First-principles data

low quartz (O2Si), -0.5% isotropic strain within the (0001) plane | PBEsol | electron effective mass m*: 0.50 m_0 [experimental value: O2Si (amorphous): electron mass = 0.5 m_e (film, tunnelling effective mass, thermally grown thin oxide, Fowler-Nordheim tunnelling)]